Simulation summary

## MgTi2N (space group P-3m1)
r2SCAN results
mean atomic volume: 14.6 Å³ per atom

## tetragonal VZn (space group #129)
r2SCAN results
mean atomic volume: 13.8 Å³ per atom

## cubic ScNiCuGa (space group #216)
PBE results
mean atomic volume: 14.4 Å³ per atom

## rhombohedral La2Os2Br (space group #166)
PBE results
mean atomic volume: 27.6 Å³ per atom

## tetragonal RbAgZn2Se3 (space group #131)
r2SCAN results
mean atomic volume: 26.6 Å³ per atom

## monoclinic Ca2MoO4 (space group #12)
r2SCAN results
mean atomic volume: 14.6 Å³ per atom

## Sr2IrNbO6 (space group P21/m)
r2SCAN results
mean atomic volume: 12.7 Å³ per atom

## K2Ti3O7 (space group P21/m)
r2SCAN+rVV10 results
mean atomic volume: 13.2 Å³ per atom

## monoclinic LiW2BO8 (space group #7)
r2SCAN results
mean atomic volume: 11.9 Å³ per atom

## monoclinic LiVMoO6 (space group #9)
PBE results
mean atomic volume: 40.6 Å³ per atom

## tetragonal Ta3Nb2S2 (space group #139)
r2SCAN results
mean atomic volume: 17.4 Å³ per atom

## Sc6Co2Sn (space group Immm)
PBE results
mean atomic volume: 20.3 Å³ per atom